Calculated properties

rutile TiO2 with 3 V for Ti and 1 Li for Ti in 16 formula units, lowest arrangement found, stress-free, space group P1, the ideal rutile cell's axes a ≤ b, single domain at 0 K and fixed strain
functional: DFT-PBEsol
remark: the same calculation in r2SCAN+rVV10 missed its lab check; functionals disagree on whether it's polar; the cell is polar, so this may be a frozen ferroelectric's response; undoped rutile TiO2 comes out much too soft
lowest principal static permittivity: 118
middle principal static permittivity: 143
highest principal static permittivity: 214

anatase TiO2 with 1 Dy for Ti and 1 Ta for Ti in 16 formula units, lowest arrangement found, stress-free, space group P1, the ideal anatase cell's axes a ≤ b, single domain at 0 K and fixed strain
functional: DFT-PBEsol
remark: the same calculation in r2SCAN+rVV10 missed its lab check; the cell is polar, so this may be a frozen ferroelectric's response
lowest principal static permittivity: 27.2
middle principal static permittivity: 57.6
highest principal static permittivity: 66.1

rutile TiO2 with 4 Sb_Ti + 1 V_Ti per 12 f.u., lowest arrangement found, stress-free, space group Pmm2, the ideal rutile cell's axes a ≤ b, single domain at 0 K and fixed strain
functional: DFT (LDA)
remark: the same calculation in r2SCAN+rVV10 missed its lab check; the rutile cell can't hold a distortion that may lower it; functionals disagree over twofold along one direction; the cell is polar, so this may be a frozen ferroelectric's response; undoped rutile TiO2 comes out much too soft
lowest principal static permittivity: 40.8
middle principal static permittivity: 77.7
highest principal static permittivity: 121

defective BaZrO3 in the perovskite structure with 1 Ba vacancy and 2 Zr-site Nb per 8 f.u., lowest-energy arrangement among those sampled, no residual stress, space group R-3m, pseudocubic axes a ≤ b ≤ c, single domain, 0 K, constant-strain conditions
functional: DFT-PBEsol
remark: the same calculation in r2SCAN+rVV10 missed its lab check
lowest principal static permittivity: 89.1
middle principal static permittivity: 89.1
highest principal static permittivity: 126